Relaxed structures from a DFT study of a Si dangling bond (backed by two Si and one O) near the interface of HfO2/SiO2 on Si(001) (model 2)

They can include metastable forms and reference structures, such as a clean host or a free molecule. Learned potentials proposed many of the starting structures, and made any amorphous part.

A reaction's end (FH4Hf33O130Si122, net moment 1 μB), relaxed in r2SCAN:
290
Lattice="10.8885 0 0 0 10.8885 0 -0.2638 -0.329 39.0348" pbc="T T T"
O 7.945 7.986 0.181
O 2.736 8.067 0.238
O 2.657 2.574 0.337
Si 9.017 9.176 0.542
Si 7.346 1.627 0.62
Si 1.646 6.89 0.574
Si 1.566 1.422 0.722
Si 8.964 3.439 0.703
Si 6.833 6.88 0.663
Si 3.838 9.189 0.721
Si 3.738 3.711 0.78
Si 10.771 8.02 1.716
Si 5.455 2.523 1.838
Si 10.762 2.532 1.942
Si 8.02 5.237 1.894
Si 2.664 10.726 2.023
Si 8.085 10.759 2.025
Si 2.611 5.312 2.051
Si 5.36 8.033 2.064
Si 9.455 6.638 3.185
Si 1.21 9.337 3.246
Si 4.083 1.205 3.297
Si 1.198 3.942 3.326
Si 6.685 3.917 3.308
Si 9.508 1.149 3.374
Si 4.013 6.63 3.387
Si 6.69 9.435 3.384
Si 2.653 2.575 4.62
Si 8.087 2.553 4.648
Si 2.594 8.008 4.648
Si 8.104 8.003 4.614
Si 5.355 5.252 4.714
Si 10.753 5.313 4.666
Si 10.832 10.677 4.711
Si 5.338 10.755 4.749
Si 1.315 1.193 6.005
Si 9.417 3.927 6.026
Si 1.256 6.648 6.023
Si 6.738 6.645 6.006
Si 9.438 9.339 6.044
Si 3.951 9.361 6.039
Si 6.732 1.224 6.053
Si 3.977 3.913 6.055
Si 5.369 2.573 7.41
Si 10.817 2.555 7.351
Si 2.616 5.294 7.392
Si 8.068 5.288 7.391
Si 5.344 7.99 7.364
Si 10.8 7.991 7.404
Si 2.624 10.729 7.409
Si 8.075 10.723 7.392
Si 4.006 1.194 8.74
Si 9.448 1.208 8.732
Si 1.262 3.921 8.74
Si 6.705 9.344 8.733
Si 6.72 3.947 8.78
Si 3.985 6.649 8.764
Si 9.431 6.635 8.752
Si 1.259 9.361 8.769
Si 2.652 2.569 10.076
Si 8.128 2.597 10.116
Si 5.344 5.296 10.138
Si 10.773 5.267 10.104
Si 2.631 8.018 10.144
Si 8.069 7.99 10.107
Si 5.351 10.707 10.083
Si 10.751 10.7 10.105
Si 1.258 1.196 11.368
Si 6.746 1.185 11.38
Si 4.001 3.905 11.482
Si 1.22 6.632 11.456
Si 6.726 6.649 11.5
Si 9.39 9.344 11.508
Si 4.013 9.387 11.504
Si 9.464 3.956 11.556
Si 2.583 -0.104 12.765
Si 0.012 2.537 12.807
Si 5.43 2.504 12.765
Si 2.589 5.278 12.79
Si 8.014 10.749 12.828
Si 8.043 5.304 12.933
Si 5.416 8.047 12.869
Si 10.734 7.954 12.866
Si 9.458 1.209 14.095
Si 3.959 1.261 14.105
Si 3.998 6.633 14.087
Si 1.266 9.366 14.102
Si 6.711 3.824 14.246
Si 1.359 3.861 14.245
Si 6.656 9.495 14.327
Si 9.344 6.699 14.373
Si 4.943 4.908 15.326
Si 3.376 3.125 15.445
Si 10.529 4.934 15.406
Si 2.809 8.168 15.373
Si 10.62 10.557 15.387
Si 8.356 2.667 15.551
Si 4.865 10.55 15.559
Si 8.276 8.476 15.698
O 9.404 3.865 15.914
O 3.876 9.289 15.919
O 9.529 9.498 15.998
F 0.406 0.398 16.644
O 2.088 7.431 16.628
H 5.248 5.268 16.741
O 0.421 5.327 16.762
O 8.034 1.886 16.945
O 5.038 0.408 17.008
O 3.79 2.725 17.013
O 7.572 8.334 17.187
Si 1.186 6.472 17.544
Si 4.638 1.694 17.93
H 1.877 9.85 18.123
O 0.035 7.373 18.225
Si 7.6 1.462 18.453
O 7.549 10.713 18.522
O 6.078 2.075 18.617
O 2.143 5.646 18.564
Si 7.584 9.102 18.625
O 3.869 7.49 19.115
O 3.586 1.508 19.178
O 8.912 8.631 19.429
O 6.348 8.502 19.523
O 4.25 10.006 19.465
O 8.646 2.035 19.557
Si 10.352 7.912 19.625
Si 3.075 6.217 19.738
Si 4.78 8.56 19.92
Si 3.648 0.355 20.28
O 4.198 5.207 20.268
O 0.579 8.785 20.334
O 10.47 3.815 20.585
O 9.964 6.604 20.576
Si 9.652 2.406 20.813
O 6.802 5.803 20.8
O 2.025 6.583 20.948
O 2.236 -0.119 20.976
O 10.735 1.159 21.005
Si 5.428 5.132 21.314
O 4.567 0.731 21.543
O 4.282 8.378 21.473
O 5.566 3.578 21.696
Hf 8.274 6.718 21.73
O 6.977 10.484 21.725
Hf 0.259 5.254 21.838
Hf 1.958 8.529 21.762
Si 1.017 0.558 21.937
O 8.782 2.459 22.193
O 9.124 8.659 22.235
Si 5.702 0.247 22.542
O 6.844 7.983 22.67
Si 7.727 9.385 22.671
O 0.676 10.038 22.719
O 9.215 5.456 22.841
O 5.092 5.779 22.824
O 1.67 1.604 22.934
O 0.577 7.384 23.005
O 0.014 3.729 23.081
O 2.054 5.042 23.15
O 6.117 1.515 23.478
Hf 5.418 3.532 23.636
Hf 4.936 7.734 23.647
O 2.933 8.22 23.566
O 5.416 10.013 23.714
Hf 9.132 3.343 23.933
Hf 1.641 3.21 24.138
Hf 10.371 8.892 24.064
O 8.183 10.101 24.052
O 3.698 2.785 24.324
O 7.213 4.004 24.287
Hf 1.965 6.582 24.496
O 8.953 7.752 25.008
Hf 6.713 0.379 25.237
O -0.107 2.427 25.223
O 3.829 6.543 25.191
O 8.283 1.871 25.28
O 6.16 7.506 25.308
O 0.655 5.242 25.368
O 0.103 10.278 25.441
O 0.664 7.849 25.649
O 5.226 4.341 25.873
O 9.111 4.492 25.934
Hf 9.975 6.353 26.139
O 5.85 1.926 26.167
O 2.071 3.361 26.157
Hf 9.824 0.845 26.294
Hf 3.927 2.68 26.434
Hf 7.187 3.589 26.406
Hf 7.487 8.548 26.496
O 5.738 10.011 26.458
O 8.237 10.472 26.543
Hf 5.173 6.257 26.763
Hf 0.243 3.722 27.035
O 3.317 0.884 27.196
Hf 1.234 9.46 27.176
O 3.108 8.72 27.292
O 6.861 5.225 27.537
O 8.953 7.536 27.512
O 9.738 2.34 27.69
O 0.06 0.061 27.901
O -0.146 5.569 27.881
O 6.234 7.75 27.877
Hf 4.526 10.065 28.147
O 3.823 6.103 28.243
O 7.256 2.787 28.312
O 3.864 3.377 28.341
O 1.125 2.697 28.527
O 0.758 8.063 28.514
O 6.47 10.064 29.105
Hf 2.837 1.717 29.153
Hf 2.734 7.61 29.245
O 2.365 10.223 29.183
Hf 9.931 7.124 29.311
O 4.646 0.825 29.375
Hf 10.486 1.38 29.451
Hf 7.174 4.481 29.53
O 8.612 0.718 29.617
Hf 6.617 1.256 29.564
O 8.885 5.43 29.75
O 4.422 8.566 29.674
Hf 6.372 8.072 29.933
Hf 4.109 4.657 30.003
O 5.905 5.981 29.999
O 8.515 8.374 30.11
O 5.673 3.157 30.268
O 1.429 1.236 30.519
O 2.695 5.952 30.507
O 2.908 3.164 30.823
O 10.492 10.413 30.792
O 10.467 2.843 31.044
O -0.16 6.443 31.017
O 1.868 8.204 31.053
Hf 1.625 10.174 31.18
Hf 8.514 10.277 31.234
O 7.852 3.803 31.381
O 7.032 1.091 31.501
Hf 9.699 4.715 31.578
O 6.749 9.203 31.683
Hf 1.365 2.7 32.028
O 3.376 10.409 32.045
O 4.934 4.688 32.145
Hf 1.563 6.52 32.244
Hf 6.159 2.843 32.325
O 0.811 4.575 32.483
O 5.419 7.377 32.548
O 1.11 0.708 32.913
O 4.737 1.577 32.928
Si 4.757 5.98 33.139
Si 6.178 8.706 33.126
O 8.854 10.324 33.209
Si 4.19 0.115 33.295
O 9.009 5.394 33.284
O 3.199 6.253 33.35
O 0.594 7.61 33.58
O 5.264 9.872 33.769
O 6.606 3.329 34.177
O 7.405 8.408 34.152
Si 1.657 0.901 34.425
O 1.584 2.601 34.375
O 5.627 5.763 34.474
O 3.142 0.323 34.559
Si 8.549 9.52 34.581
Si 9.253 5.153 34.85
O 10.194 3.814 34.995
Si 0.05 7.649 35.084
Si 6.419 4.548 35.196
O 9.916 8.902 35.217
Si 0.805 3.563 35.518
O 10.06 6.363 35.521
O 0.74 0.389 35.639
O 1.643 4.899 35.742
O 7.89 4.998 35.695
O 7.897 10.387 35.806
O 1.348 7.549 36.093
O 5.5 4.254 36.492
Si 1.941 6.168 36.727
O 0.735 2.662 36.858
O 3.558 6.181 36.913
Si 0.221 1.126 36.996
O 9.509 1.086 37.09
Si 8.34 -0.026 37.282
Si 4.689 5.181 37.532
O 7.108 0.67 38.102
O 1.156 5.878 38.134
O 8.984 9.643 38.161
O 0.844 0.448 38.318
H 9.077 3.501 38.354
O 5.757 6.056 38.375
O 3.928 4.113 38.452
H 4.205 9.456 38.55

A reaction's end (FH3Hf33O130Si122), relaxed in r2SCAN:
289
Lattice="10.8885 0 0 0 10.8885 0 -0.2638 -0.329 39.0348" pbc="T T T"
O 7.948 7.985 0.183
O 2.74 8.066 0.241
O 2.659 2.573 0.34
Si 9.019 9.175 0.544
Si 7.349 1.627 0.624
Si 1.649 6.89 0.577
Si 1.568 1.422 0.724
Si 8.966 3.438 0.706
Si 6.835 6.879 0.665
Si 3.842 9.188 0.724
Si 3.74 3.711 0.783
Si 10.773 8.02 1.719
Si 5.458 2.522 1.841
Si 10.764 2.532 1.945
Si 8.022 5.237 1.896
Si 2.666 10.725 2.025
Si 8.088 10.758 2.028
Si 2.614 5.311 2.054
Si 5.364 8.032 2.067
Si 9.457 6.637 3.187
Si 1.213 9.336 3.249
Si 4.086 1.204 3.299
Si 1.201 3.942 3.329
Si 6.688 3.916 3.31
Si 9.512 1.148 3.377
Si 4.016 6.629 3.39
Si 6.693 9.434 3.387
Si 2.656 2.575 4.622
Si 8.108 8.002 4.617
Si 8.09 2.553 4.651
Si 5.358 5.251 4.717
Si 10.756 5.313 4.668
Si 2.598 8.008 4.651
Si 10.836 10.676 4.714
Si 5.342 10.754 4.752
Si 1.319 1.192 6.008
Si 9.421 3.927 6.029
Si 1.258 6.648 6.026
Si 6.741 6.644 6.009
Si 9.441 9.338 6.047
Si 3.955 9.361 6.042
Si 6.735 1.223 6.055
Si 3.981 3.912 6.058
Si 5.373 2.572 7.413
Si 10.821 2.554 7.353
Si 2.619 5.294 7.394
Si 8.072 5.288 7.395
Si 5.348 7.99 7.367
Si 10.804 7.99 7.408
Si 2.629 10.729 7.413
Si 8.078 10.723 7.394
Si 4.012 1.194 8.745
Si 9.452 1.208 8.734
Si 1.267 3.919 8.742
Si 6.71 9.344 8.736
Si 6.724 3.947 8.783
Si 3.988 6.649 8.765
Si 9.435 6.634 8.757
Si 1.263 9.361 8.771
Si 2.657 2.57 10.08
Si 8.132 2.596 10.119
Si 5.348 5.297 10.139
Si 10.779 5.264 10.107
Si 2.635 8.018 10.146
Si 8.072 7.991 10.112
Si 5.358 10.707 10.089
Si 10.755 10.7 10.107
Si 1.262 1.195 11.369
Si 6.756 1.183 11.387
Si 4.007 3.907 11.486
Si 1.225 6.63 11.457
Si 6.727 6.649 11.503
Si 9.395 9.346 11.511
Si 4.018 9.386 11.507
Si 9.469 3.953 11.559
Si 2.587 -0.105 12.767
Si 0.017 2.533 12.81
Si 5.436 2.505 12.767
Si 2.596 5.281 12.795
Si 8.027 10.751 12.839
Si 8.046 5.303 12.932
Si 5.417 8.047 12.876
Si 10.737 7.951 12.863
Si 9.475 1.208 14.115
Si 3.962 1.264 14.105
Si 4.001 6.634 14.101
Si 1.271 9.359 14.098
Si 6.717 3.823 14.248
Si 1.363 3.861 14.242
Si 6.66 9.497 14.33
Si 9.343 6.7 14.37
Si 4.95 4.907 15.33
Si 3.379 3.127 15.445
Si 10.534 4.939 15.398
Si 2.812 8.174 15.384
Si 10.638 10.542 15.401
Si 8.365 2.674 15.556
Si 4.871 10.556 15.56
Si 8.277 8.475 15.701
O 9.411 3.873 15.919
O 3.876 9.3 15.92
O 9.534 9.492 16
F 0.45 0.334 16.67
O 0.44 5.344 16.74
H 5.256 5.261 16.746
O 2.087 7.47 16.657
O 5.047 0.414 17.009
O 8.037 1.897 16.95
O 3.792 2.728 17.013
O 7.573 8.338 17.192
Si 1.183 6.486 17.547
Si 4.641 1.698 17.93
O 0.014 7.369 18.223
Si 7.6 1.47 18.456
O 7.556 10.721 18.522
O 6.079 2.081 18.619
O 2.13 5.649 18.567
Si 7.58 9.11 18.628
O 3.883 7.463 19.111
O 3.586 1.507 19.174
O 8.9 8.628 19.441
O 4.191 9.987 19.44
O 6.334 8.528 19.521
O 8.643 2.043 19.561
Si 10.346 7.914 19.626
Si 3.07 6.207 19.741
Si 4.763 8.56 19.911
Si 3.636 0.349 20.27
O 4.182 5.186 20.276
O 0.581 8.786 20.323
O 10.468 3.819 20.589
O 9.962 6.606 20.578
Si 9.647 2.411 20.818
O 6.79 5.808 20.794
O 2.225 -0.11 20.976
O 10.728 1.163 21.011
O 2.024 6.585 20.95
Si 5.421 5.128 21.313
O 4.573 0.711 21.523
O 4.27 8.385 21.466
O 5.57 3.576 21.698
Hf 8.267 6.718 21.725
O 6.984 10.485 21.727
Hf 0.255 5.259 21.842
Hf 1.953 8.531 21.76
Si 1.01 0.561 21.941
O 8.776 2.465 22.197
O 9.122 8.656 22.24
Si 5.701 0.242 22.536
O 6.839 7.981 22.667
Si 7.725 9.382 22.675
O 0.671 10.038 22.719
O 9.207 5.458 22.84
O 5.086 5.778 22.822
O 1.662 1.605 22.942
O 0.574 7.384 23.006
O 0.009 3.733 23.084
O 2.051 5.044 23.152
O 6.106 1.511 23.474
Hf 5.415 3.531 23.637
Hf 4.932 7.734 23.646
O 2.93 8.22 23.564
O 5.414 10.009 23.709
Hf 9.127 3.346 23.937
Hf 1.635 3.213 24.142
Hf 10.368 8.892 24.066
O 8.177 10.096 24.057
O 3.693 2.789 24.325
O 7.208 4.004 24.29
Hf 1.962 6.584 24.497
O 8.95 7.752 25.011
Hf 6.708 0.38 25.236
O -0.112 2.429 25.226
O 3.826 6.545 25.192
O 8.279 1.871 25.28
O 6.157 7.508 25.308
O 0.651 5.243 25.37
O 0.098 10.28 25.443
O 0.661 7.85 25.65
O 5.221 4.343 25.876
O 9.106 4.494 25.936
Hf 9.972 6.354 26.142
O 5.845 1.929 26.163
O 2.066 3.362 26.161
Hf 9.819 0.847 26.296
Hf 3.923 2.683 26.435
Hf 7.182 3.591 26.408
Hf 7.485 8.551 26.495
O 5.733 10.013 26.457
O 8.232 10.475 26.546
Hf 5.17 6.259 26.764
Hf 0.239 3.723 27.039
O 3.314 0.886 27.199
Hf 1.23 9.461 27.178
O 3.105 8.722 27.292
O 6.857 5.227 27.539
O 8.95 7.539 27.514
O 9.734 2.341 27.692
O 0.057 0.062 27.902
O -0.15 5.57 27.884
O 6.232 7.753 27.876
Hf 4.522 10.067 28.147
O 3.82 6.106 28.245
O 7.251 2.788 28.313
O 3.861 3.38 28.343
O 1.122 2.698 28.53
O 0.755 8.064 28.515
O 6.467 10.066 29.105
Hf 2.835 1.719 29.155
Hf 2.731 7.613 29.247
O 2.361 10.223 29.185
Hf 9.928 7.126 29.314
O 4.643 0.826 29.377
Hf 10.483 1.381 29.454
Hf 7.17 4.482 29.532
O 8.609 0.719 29.62
Hf 6.614 1.257 29.566
O 4.42 8.568 29.674
O 8.881 5.432 29.752
Hf 6.37 8.075 29.932
Hf 4.106 4.66 30.005
O 5.903 5.984 30
O 8.513 8.377 30.111
O 5.669 3.159 30.27
O 1.427 1.238 30.521
O 2.692 5.954 30.508
O 2.905 3.167 30.825
O 10.49 10.414 30.794
O 10.464 2.844 31.046
O -0.163 6.444 31.018
O 1.865 8.205 31.055
Hf 1.623 10.175 31.181
Hf 8.512 10.279 31.237
O 7.849 3.803 31.382
O 7.028 1.092 31.504
Hf 9.696 4.716 31.579
O 6.746 9.204 31.683
Hf 1.362 2.702 32.03
O 3.374 10.41 32.046
O 4.932 4.69 32.147
Hf 1.561 6.521 32.246
Hf 6.157 2.845 32.326
O 0.808 4.577 32.484
O 5.415 7.379 32.552
O 1.108 0.709 32.915
O 4.733 1.58 32.929
Si 4.755 5.981 33.142
Si 6.176 8.708 33.128
O 8.852 10.325 33.211
Si 4.188 0.117 33.296
O 9.007 5.394 33.286
O 3.196 6.253 33.353
O 0.592 7.611 33.582
O 5.263 9.875 33.77
O 6.605 3.33 34.178
O 7.403 8.409 34.153
Si 1.655 0.902 34.427
O 1.583 2.602 34.377
O 5.625 5.763 34.477
O 3.14 0.324 34.561
Si 8.548 9.521 34.583
Si 9.251 5.154 34.852
O 10.192 3.815 34.997
Si 0.049 7.649 35.087
Si 6.417 4.549 35.197
O 9.914 8.902 35.218
Si 0.804 3.564 35.52
O 10.058 6.364 35.523
O 0.739 0.389 35.641
O 1.642 4.9 35.744
O 7.888 4.999 35.697
O 7.896 10.387 35.809
O 1.347 7.55 36.095
O 5.499 4.254 36.494
Si 1.94 6.169 36.729
O 0.733 2.663 36.86
O 3.558 6.181 36.914
Si 0.221 1.127 36.999
O 9.509 1.086 37.092
Si 8.34 -0.026 37.285
Si 4.689 5.182 37.534
O 7.109 0.669 38.106
O 1.157 5.878 38.137
O 8.986 9.642 38.163
O 0.844 0.45 38.32
H 9.079 3.499 38.356
O 5.758 6.057 38.377
O 3.929 4.113 38.455
H 4.21 9.453 38.553

A reaction's end (FH4Hf33O130Si122, net moment 1 μB), relaxed in HSE06:
290
Lattice="10.8885 0 0 0 10.8885 0 -0.2638 -0.329 39.0348" pbc="T T T"
O 7.955 7.97 0.213
O 2.733 8.061 0.286
O 2.672 2.567 0.373
Si 1.646 6.887 0.617
Si 9.02 9.162 0.571
Si 1.581 1.416 0.742
Si 7.358 1.617 0.658
Si 8.97 3.425 0.746
Si 6.838 6.87 0.686
Si 3.751 3.703 0.813
Si 3.842 9.178 0.753
Si 10.772 8.012 1.751
Si 5.465 2.511 1.867
Si 8.023 5.228 1.921
Si 10.773 2.517 1.968
Si 2.67 10.718 2.048
Si 2.618 5.301 2.08
Si 5.367 8.02 2.088
Si 8.092 10.744 2.053
Si 9.46 6.625 3.209
Si 4.093 1.192 3.318
Si 1.206 3.928 3.349
Si 6.694 3.905 3.331
Si 1.217 9.327 3.269
Si 9.521 1.133 3.395
Si 4.023 6.617 3.411
Si 6.697 9.42 3.406
Si 2.663 2.561 4.636
Si 8.111 7.989 4.632
Si 8.098 2.539 4.662
Si 5.363 5.237 4.733
Si 10.759 5.299 4.682
Si 2.602 7.997 4.663
Si 10.84 10.662 4.732
Si 5.346 10.741 4.767
Si 1.326 1.177 6.018
Si 9.426 3.912 6.04
Si 1.263 6.634 6.034
Si 6.746 6.63 6.019
Si 6.742 1.209 6.063
Si 3.986 3.897 6.07
Si 3.959 9.347 6.052
Si 9.446 9.323 6.059
Si 10.827 2.538 7.356
Si 5.379 2.556 7.418
Si 2.623 5.279 7.398
Si 8.076 5.273 7.4
Si 5.353 7.974 7.371
Si 10.809 7.973 7.414
Si 2.633 10.713 7.419
Si 8.083 10.708 7.398
Si 4.018 1.177 8.746
Si 9.458 1.192 8.733
Si 1.273 3.902 8.74
Si 6.715 9.327 8.735
Si 6.731 3.929 8.784
Si 3.992 6.633 8.764
Si 9.44 6.617 8.76
Si 1.268 9.344 8.773
Si 2.663 2.554 10.075
Si 8.14 2.578 10.115
Si 10.783 5.242 10.101
Si 5.351 5.279 10.132
Si 2.639 7.998 10.142
Si 8.078 7.978 10.108
Si 5.362 10.687 10.083
Si 10.758 10.683 10.102
Si 1.266 1.18 11.358
Si 6.761 1.164 11.374
Si 1.229 6.608 11.446
Si 4.013 3.89 11.477
Si 6.731 6.63 11.488
Si 9.401 9.333 11.505
Si 4.022 9.366 11.497
Si 9.476 3.932 11.555
Si 5.445 2.488 12.747
Si 2.59 10.766 12.747
Si 0.024 2.511 12.805
Si 2.599 5.26 12.781
Si 10.742 7.93 12.844
Si 8.034 10.739 12.829
Si 8.049 5.285 12.912
Si 5.422 8.023 12.858
Si 3.973 1.242 14.074
Si 9.489 1.183 14.111
Si 4.004 6.612 14.081
Si 1.272 9.344 14.07
Si 1.371 3.841 14.23
Si 6.73 3.801 14.223
Si 9.347 6.678 14.341
Si 6.67 9.469 14.303
Si 4.959 4.88 15.296
Si 3.389 3.103 15.407
Si 10.537 4.923 15.376
Si 2.814 8.16 15.354
Si 10.665 10.531 15.4
Si 8.378 2.66 15.539
Si 4.882 10.527 15.515
Si 8.286 8.45 15.676
O 9.409 3.869 15.896
O 3.88 9.285 15.882
O 9.545 9.454 15.967
O 2.09 7.468 16.634
H 5.262 5.231 16.713
O 0.436 5.356 16.71
O 8.03 1.906 16.941
O 5.07 0.385 16.965
O 3.812 2.696 16.98
O 7.582 8.319 17.168
Si 1.19 6.482 17.519
Si 4.667 1.663 17.881
F 1.035 1.973 17.995
O 0.032 7.364 18.212
Si 7.618 1.45 18.439
H 1.893 1.976 18.352
O 2.136 5.636 18.532
O 7.593 10.702 18.495
O 6.08 2.029 18.613
Si 7.585 9.092 18.599
O 3.56 1.476 19.108
O 3.898 7.431 19.07
O 8.884 8.583 19.434
O 4.156 9.966 19.384
O 6.32 8.542 19.485
O 8.644 2.025 19.553
Si 10.349 7.9 19.607
Si 3.073 6.19 19.707
Si 4.749 8.548 19.863
Si 3.63 0.324 20.23
O 4.177 5.169 20.256
O 0.567 8.784 20.311
O 10.473 3.796 20.583
O 9.969 6.598 20.562
Si 9.653 2.392 20.804
O 6.779 5.801 20.773
O 2.024 6.574 20.909
O 2.226 -0.107 20.951
O 10.728 1.145 21.011
Si 5.416 5.117 21.292
O 4.239 8.385 21.411
O 4.597 0.695 21.451
O 5.568 3.57 21.683
Hf 8.262 6.718 21.685
Hf 1.958 8.509 21.727
Hf 0.242 5.241 21.826
O 6.989 10.481 21.752
Si 1.015 0.548 21.93
O 8.782 2.444 22.181
O 9.096 8.662 22.269
Si 5.677 0.222 22.519
O 6.813 7.954 22.632
Si 7.682 9.354 22.7
O 0.69 10.021 22.706
O 9.193 5.453 22.791
O 5.077 5.759 22.802
O 1.662 1.592 22.93
O 0.578 7.364 22.982
O -0.007 3.73 23.086
O 2.032 5.026 23.136
O 6.049 1.49 23.47
O 2.922 8.184 23.525
Hf 5.403 3.546 23.621
Hf 4.922 7.73 23.634
O 5.351 9.977 23.659
Hf 9.112 3.326 23.922
Hf 10.39 8.857 24.043
Hf 1.615 3.197 24.134
O 8.058 10.017 24.125
O 3.682 2.824 24.326
O 7.199 3.986 24.276
Hf 1.965 6.564 24.477
O 8.965 7.722 24.979
Hf 6.677 0.402 25.24
O -0.128 2.414 25.215
O 3.823 6.559 25.188
O 8.268 1.861 25.269
O 6.147 7.523 25.284
O 0.658 5.231 25.372
O 0.056 10.248 25.438
O 0.663 7.829 25.616
O 5.224 4.384 25.862
O 9.098 4.487 25.91
O 5.83 1.974 26.145
Hf 9.979 6.342 26.132
O 2.045 3.336 26.151
Hf 9.808 0.838 26.3
Hf 3.928 2.758 26.425
Hf 7.177 3.608 26.4
Hf 7.523 8.569 26.424
O 5.706 10.049 26.447
O 8.211 10.501 26.562
Hf 5.177 6.304 26.768
Hf 0.224 3.709 27.03
O 3.096 8.804 27.234
Hf 1.198 9.425 27.176
O 3.351 0.989 27.274
O 6.847 5.236 27.535
O 8.981 7.569 27.478
O 9.738 2.326 27.69
O 6.297 7.78 27.829
O 0.073 0.064 27.893
O 10.693 5.54 27.873
Hf 4.49 10.138 28.138
O 7.238 2.804 28.308
O 3.875 3.516 28.331
O 3.837 6.217 28.262
O 1.115 2.728 28.541
O 0.75 7.998 28.48
O 6.465 10.131 29.078
Hf 2.902 1.908 29.184
O 2.32 10.032 29.212
Hf 9.925 7.117 29.304
Hf 2.725 7.732 29.286
O 4.611 0.848 29.442
Hf 10.519 1.381 29.459
Hf 7.17 4.497 29.527
Hf 6.61 1.278 29.58
O 4.47 8.621 29.637
O 8.619 0.771 29.663
O 8.872 5.447 29.768
Hf 6.419 8.144 29.861
Hf 4.137 4.799 30.02
O 5.94 6.042 29.992
O 8.555 8.433 30.077
O 5.654 3.208 30.267
O 1.514 1.255 30.499
O 2.722 6.056 30.536
O 2.902 3.288 30.818
O 10.507 10.491 30.817
O 10.5 2.845 31.049
O -0.162 6.431 31.012
O 1.811 8.232 31.107
Hf 1.637 10.2 31.202
Hf 8.528 10.318 31.263
O 7.851 3.797 31.368
O 7.004 1.109 31.518
Hf 9.7 4.711 31.584
O 6.786 9.176 31.678
Hf 1.387 2.73 32.032
O 4.959 4.766 32.143
O 3.379 10.389 32.084
Hf 6.14 2.882 32.321
Hf 1.548 6.531 32.268
O 0.799 4.582 32.493
O 5.352 7.448 32.646
O 1.146 0.758 32.925
O 4.672 1.639 32.872
Si 6.182 8.753 33.137
Si 4.741 6.019 33.181
O 8.856 10.345 33.236
Si 4.197 0.164 33.291
O 9.01 5.361 33.298
O 3.173 6.226 33.38
O 0.578 7.591 33.617
O 5.331 9.98 33.749
O 6.558 3.328 34.187
O 7.398 8.44 34.168
Si 1.684 0.938 34.443
O 1.594 2.63 34.403
O 5.612 5.765 34.505
O 3.172 0.371 34.573
Si 8.548 9.536 34.605
Si 9.242 5.141 34.867
O 10.194 3.816 35.028
Si 0.031 7.64 35.116
Si 6.396 4.542 35.213
O 9.91 8.903 35.232
O 10.024 6.364 35.54
O 0.771 0.404 35.648
Si 0.803 3.569 35.551
O 7.876 4.97 35.699
O 1.628 4.905 35.789
O 7.906 10.392 35.839
O 1.322 7.541 36.131
O 5.485 4.257 36.514
Si 1.927 6.17 36.772
O 0.736 2.66 36.883
Si 0.243 1.119 37.014
O 3.544 6.176 36.959
O 9.534 1.062 37.115
Si 8.354 -0.033 37.316
Si 4.685 5.181 37.563
O 7.131 0.67 38.139
O 1.146 5.884 38.178
O 8.986 9.631 38.194
O 0.872 0.449 38.333
H 9.077 3.48 38.394
O 5.76 6.053 38.399
O 3.947 4.108 38.493
H 4.202 9.439 38.576
